Calculated properties

loss of one H atom from adsorbed CH3CNHCH to the Ir(111) surface, leaving CH3CNCH* and H* by r2SCAN+rVV10//rev-vdW-DF2 (remark: the same calculation in rev-vdW-DF2 missed its lab check) → barrier height from the adsorbed reactant to the transition state 1.98 eV
HCOOH* dissociation to HCOO* + H* on CO/Ru(0001) with 9.8 CO species/nm², 1.02 nm² of surface per periodic cell by optB88-vdW//rev-vdW-DF2 (remark: the same calculation in rev-vdW-DF2 missed its lab check on clean surfaces' barriers) → barrier height from the adsorbed reactant to the transition state 0.85 eV, reverse activation barrier from the separately adsorbed products 1.23 eV, transition-state energy relative to that on the clean surface, both referenced to the gas phase 0.11 eV
surface reaction CHCCHCHC_ads → CCHCHC_ads + CH_ads on NbSi2(10-12), Si termination by optB88-vdW//rev-vdW-DF2 (remark: the same calculation in rev-vdW-DF2 missed its lab check; the saddle has no imaginary mode on a rigid slab; the barrier may be too low, as DFT didn't follow the whole path) → barrier height from the adsorbed reactant to the transition state 1.39 eV
reaction CHC* → CH* + C* on Si-terminated hexagonal MoSi2(10-11) by optB88-vdW//rev-vdW-DF2 (remark: the same calculation in rev-vdW-DF2 missed its lab check) → barrier height from the adsorbed reactant to the transition state 2.01 eV
decomposition of adsorbed Ta(CH3)3Cl to adsorbed Ta(CH3)3 and adsorbed Cl on the nitrogen-terminated (10-11) face of ε-TaN by RPBE//rev-vdW-DF2 → barrier height from the adsorbed reactant to the transition state 0.40 eV
dissociation of adsorbed Ti(CH3)2 into adsorbed Ti(CH2)(CH3) and adsorbed H on the Si-terminated (021) surface of C49-TiSi2 (indexed with a < c < b) by rev-vdW-DF2 (remark: this method missed its lab check; a bond is so stretched that an adsorbate may be little more than its pieces; the barrier may be far too high, as the path may not begin at the reactant's lowest pose) → barrier height from the adsorbed reactant to the transition state 0.69 eV
dissociation of adsorbed AlClI into adsorbed AlCl and I on the Al/Ir-terminated IrAl(110) surface by r2SCAN+rVV10//rev-vdW-DF2 (remark: the same calculation in rev-vdW-DF2 missed its lab check; DFT didn't follow the whole path) → barrier height from the adsorbed reactant to the transition state 0.10 eV
reaction CH3CH2CHC* → CH3CHCHC* + H* on Si-terminated ZrSi2(021) (axes c < a < b) by RPBE//rev-vdW-DF2 → barrier height from the adsorbed reactant to the transition state 1.12 eV
dissociation of adsorbed CH3CCH3 into adsorbed CH3CCH2 and H on the Ni/Si-terminated NiSi(111) surface by RPBE//rev-vdW-DF2 → barrier height from the adsorbed reactant to the transition state 0.81 eV
reaction Rh(C2H4)2(Cp)* → Rh(cyclo[CCHCHCHCH])(C2H4)2* + H* on Rh(111) precovered with 1.3 (Cp) per nm², 1.57 nm² of surface per periodic cell by rev-vdW-DF2 (remark: this method missed its lab check on clean surfaces' barriers) → barrier height from the adsorbed reactant to the transition state 0.49 eV, transition-state energy relative to that on the clean surface, both referenced to the gas phase 0.22 eV
SiClN(CH3)2* → SiN(CH3)2* + Cl* on the Si-terminated Mo5Si3(110) surface by RPBE//rev-vdW-DF2 → barrier height from the adsorbed reactant to the transition state 0.48 eV
CHCHCHC(ads) → CHCHC(ads) + CH(ads) on Pt(111) by RPBE//rev-vdW-DF2 → barrier height from the adsorbed reactant to the transition state 1.41 eV
reaction Al(C2H5)(Cp)* → Al(Cp)* + C2H5* on Al/Ni-terminated NiAl(110) by r2SCAN+rVV10//rev-vdW-DF2 (remark: the same calculation in rev-vdW-DF2 missed its lab check) → barrier height from the adsorbed reactant to the transition state 0.23 eV
Co(CH2CHCH2)(CO)2* dissociation into Co(CH2CHCH2)(CO)* and CO* on the Co/Si-terminated CoSi(100) surface by r2SCAN+rVV10//rev-vdW-DF2 (remark: the same calculation in rev-vdW-DF2 missed its lab check; the barrier may be too low, as DFT didn't follow the whole path; the slab's lower magnetic state isn't used) → barrier height from the adsorbed reactant to the transition state 0.22 eV
CCHCHCCHCC(ads) → CHCCHCC(ads) + CHC(ads) on Mo(110) by rev-vdW-DF2 (remark: this method missed its lab check) → barrier height from the adsorbed reactant to the transition state 0.95 eV
CH3N(C)CH2CH2N(C)CH2* dissociation into CH3N(C)CH2CH2NC* and CH2* on the Al/Co-terminated CoAl(110) surface by r2SCAN+rVV10//rev-vdW-DF2 (remark: the same calculation in rev-vdW-DF2 missed its lab check; the energy of spin polarization is rev-vdW-DF2's; the slab's lower magnetic state isn't used) → barrier height from the adsorbed reactant to the transition state 0.89 eV
SiC_ad → Cad + Si_ad on Al/Rh-terminated RhAl(110) by RPBE//rev-vdW-DF2 (remark: the saddle has no imaginary mode on a rigid slab) → barrier height from the adsorbed reactant to the transition state 0.91 eV
Al(CH3)2Cl(ads) → Al(CH3)Cl(ads) + CH3(ads) on Ni(111) by RPBE//rev-vdW-DF2 (remark: a bond is so stretched that an adsorbate may be little more than its pieces; a pose with a barely broken bond is lower; it probably has a faster way to split) → barrier height from the adsorbed reactant to the transition state 0.00 eV
reaction Mo(N(CH3)2)3(NH2)* → Mo(N(CH3)2)3* + NH2* on Mo/N-terminated β-Mo2N(001) by r2SCAN+rVV10//rev-vdW-DF2 (remark: the same calculation in rev-vdW-DF2 missed its lab check) → barrier height from the adsorbed reactant to the transition state 0.55 eV
splitting of chemisorbed AlH2(CH3) into adsorbed AlH(CH3) and a hydrogen adatom on Al-terminated θ-CuAl2(001) by rev-vdW-DF2 (remark: this method missed its lab check) → barrier height from the adsorbed reactant to the transition state 0.36 eV, ETS relative to the gas-phase reactant -1.53 eV
loss of one F atom from adsorbed SiH3F to the W(110) surface, leaving SiH3* and F* by r2SCAN+rVV10//rev-vdW-DF2 (remark: the same calculation in rev-vdW-DF2 missed its lab check; it probably has a faster way to split) → barrier height from the adsorbed reactant to the transition state 0.73 eV, ETS relative to the gas-phase reactant -2.50 eV
SiH2F* → SiHF* + H* on the Si-terminated CoSi2(111) surface by optB88-vdW//rev-vdW-DF2 (remark: the same calculation in rev-vdW-DF2 missed its lab check) → barrier height from the adsorbed reactant to the transition state 0.24 eV
NH3* → NH2* + H* on the Al-terminated RuAl(100) surface by optB88-vdW//rev-vdW-DF2 (remark: the same calculation in rev-vdW-DF2 missed its lab check) → barrier height from the adsorbed reactant to the transition state 1.03 eV, ETS relative to the gas-phase reactant 0.12 eV
the reaction CH3CHCH2* → CH2CHCH2* + H* on Si-terminated NiSi2(111) by r2SCAN+rVV10//rev-vdW-DF2 (remark: the same calculation in rev-vdW-DF2 missed its lab check) → barrier height from the adsorbed reactant to the transition state 0.85 eV, ETS relative to the gas-phase reactant -0.38 eV